Computed values

TiMo2 (P-3m1), (10-11) surface, 8.9 Å film by HSE06 (remark: doubtful: it includes the strain energy of another functional's geometry) -> specific surface energy 2.84 J m-2
Sc-Pd-Al compound Sc4Pd2Al (R-3m), (0001) surface plane, film 22.0 angstroms in thickness by PET-OMat-S (machine-learned potential) -> specific surface energy 0.85 J m-2
tantalum rhodium germanide (TaRhGe) (Pnma), (010) surface plane, film 7.7 angstroms in thickness by WC (remark: doubtful: it includes the strain energy of another functional's geometry) -> specific surface energy 2.67 J m-2
barium arsenide (BaAs3) (P2_1/c), (001) surface plane, film 8.5 angstroms in thickness by PBEsol -> specific surface energy 0.49 J m-2
Be2Zn3SSe4 (Cm), (010) surface plane, film 7.6 angstroms in thickness by PET-MAD-S 1.6+D3(BJ) (machine-learned potential) -> specific surface energy 0.59 J m-2
PbSnSe2 (P4/nmm), (100) surface, 8.5 Å film by PBEsol -> specific surface energy 0.33 J m-2
TlCNS (Pbcm), (010) surface, 13.3 Å film by PBEsol -> specific surface energy 0.15 J m-2
In2Ga3P2Sb3 (Cm), (010) surface plane, film 6.4 angstroms in thickness by PET-OMat-S+D3(BJ) (machine-learned potential) -> specific surface energy 0.67 J m-2
Rb3HCl2 (P-3m1), (11-20) surface plane, film 9.0 angstroms in thickness by PET-OMAD-S (machine-learned potential) -> specific surface energy 0.22 J m-2
NbIr (Pmma), (001) surface, 14.5 Å film by r2SCAN -> specific surface energy 2.48 J m-2
Hf-Co-Zn compound Hf5Co4Zn (P4/mmm), (110) surface plane, film 8.9 angstroms in thickness by HSE06 (remark: doubtful: it includes the strain energy of another functional's geometry) -> specific surface energy 2.24 J m-2
tin platinum germanide (SnPtGe) (F-43m), (110) surface plane, film 6.6 angstroms in thickness by optB88-vdW -> specific surface energy 0.76 J m-2
AgSbTe2 (silver antimony telluride) (Fd-3m), (110) surface plane, film 9.0 angstroms in thickness by r2SCAN -> specific surface energy 0.25 J m-2
Nb-V-Mo compound Nb8V2Mo (C2/m), (100) surface plane, film 15.1 angstroms in thickness by HSEsol (remark: doubtful: it includes the strain energy of another functional's geometry) -> specific surface energy 2.88 J m-2
Ti-Ru-Al compound Ti2RuAl3 (P6_3/mmc), (10-10) surface plane, film 13.2 angstroms in thickness by MACE-MPA-0 (machine-learned potential) -> specific surface energy 1.58 J m-2
rhodium nickel phosphide (RhNiP) (P4/nmm), (100) surface plane, film 5.2 angstroms in thickness by BEEF-vdW -> specific surface energy 1.73 J m-2
Ti5GeSb2 (I4/mcm), (101) surface plane, film 6.9 angstroms in thickness by HSE06 (remark: doubtful: it includes the strain energy of another functional's geometry) -> specific surface energy 1.63 J m-2
Mg-Zr-Ag compound MgZrAg (P4/nmm), (110) surface plane, film 11.6 angstroms in thickness by EAM (force field) -> specific surface energy 0.98 J m-2
Hf-Zr-Ag compound HfZr2Ag (P4/mmm), (110) surface plane, film 8.9 angstroms in thickness by SevenNet-0 (machine-learned potential) -> specific surface energy 1.35 J m-2
Au8Ag3 (C2/m), (100) surface, 13.2 Å film by EAM (force field) -> specific surface energy 1.17 J m-2
Ba-Pt-Zn compound BaPtZn (P-6m2), (11-20) surface plane, film 8.8 angstroms in thickness by HISS (remark: doubtful: it includes the strain energy of another functional's geometry) -> specific surface energy 0.66 J m-2
Mg-In-Bi compound Mg2InBi (Pmmn), (100) surface plane, film 8.0 angstroms in thickness by LDA (remark: doubtful: it includes the strain energy of another functional's geometry) -> specific surface energy 0.42 J m-2
Si2C (I-4m2), (100) surface, 4.9 Å film by non-SCC DFTB (tight binding) -> specific surface energy 1.83 J m-2
Mg-Zr-Pd compound MgZrPd2 (Fm-3m), (110) surface plane, film 9.2 angstroms in thickness by HSE06 (remark: doubtful: it includes the strain energy of another functional's geometry) -> specific surface energy 1.37 J m-2
rock-salt InAs (Fm-3m), (110) surface, 12.0 Å film by HSE06 (remark: doubtful: it includes the strain energy of another functional's geometry) -> specific surface energy 0.55 J m-2 [experiment: InAs (F-43m): surface energy = 0.43 J/m² (single crystal, (110) face, indentation)]
α-iron disilicide, (110) surface plane, film 7.6 angstroms in thickness by LDA (remark: doubtful: it includes the strain energy of another functional's geometry) -> specific surface energy 2.15 J m-2
gold antimonide (Au2Sb) (P6_3/mmc), (11-20) surface plane, film 10.4 angstroms in thickness by MS-PBEl (remark: doubtful: it includes the strain energy of another functional's geometry) -> specific surface energy 0.76 J m-2
Zn2OSe (I-42d), (110) surface, 5.4 Å film by PBEsol -> specific surface energy 0.56 J m-2
Pt-Pd-Zn compound Pt4PdZn5 (P4/mmm), (110) surface plane, film 8.0 angstroms in thickness by r2SCAN -> specific surface energy 1.76 J m-2
calcium copper oxide (CaCuO2) (Cmcm), (001) surface plane, film 3.8 angstroms in thickness by r2SCAN -> specific surface energy 1.13 J m-2
Hf-Mo-Pd compound Hf4MoPd (P4/mmm), (110) surface plane, film 7.0 angstroms in thickness by r2SCAN+D3(BJ) -> specific surface energy 2.22 J m-2
Sr2AuSb (Fm-3m), (110) surface, 5.5 Å film by HSE06 -> specific surface energy 0.52 J m-2